## bare (-111) surface of monoclinic HfO2, surface Hf atom (bonded to 6 O, and to O of the adsorbate; 1.3 Å below the adsorbate-free surface's top heavy atom; one of 2 alike) beside intact adsorbed HCOOH, areal coverage of 0.76 per square nanometer
r²SCAN ΔSCF on r²SCAN+rVV10 geometries results
remark: its lab check passed, but had no case like this; at best metastable, as a reacted form is lower; less sure for a transition metal in a compound
Hf 4f7/2 binding energy shift relative to the substrate peak: 0.05 eV
Hf 4f7/2 initial-state shift vs. the substrate line: -0.06 eV
final-state contribution to the Hf 4f7/2 core-level shift relative to the substrate peak: 0.11 eV